formula & space group & system & functional & remark & result \\
\hline
CoFe$_{2}$MnB$_{2}$ & #8 & +1.6% biaxial strain parallel to (001) & r2SCAN & - & magnetic moment 1.54 μB/atom \\
AlGa$_{2}$P$_{2}$As & #156 & -3.6% biaxial strain parallel to (0001), zero out-of-plane strain & PBEsol & - & calculated smallest direct gap 1.604 eV \\
ordered HgSe$_{0.25}$Te$_{0.75}$ & #156 & - & Stillinger-Weber (force field) & without LO-TO splitting & highest zone-center phonon 202 cm-1 \\
PbSi$_{4}$Ge$_{5}$ & #44 & - & PBEsol & - & volume 23.0 Å³/atom \\